First-principles data

compound; space group; method; ΔHf [eV/atom]
ordered WNi₃Mg₀.₅Zn₁.₅; I4mm; DFT-r2SCAN; -0.12
Hf2TaNbC4; I4/mmm; DFT-r2SCAN; -0.94
LiAsF₆; C2/m; DFT-r2SCAN; -2.58
BeHgGeTe₄; I4̄; DFT-r2SCAN; -0.20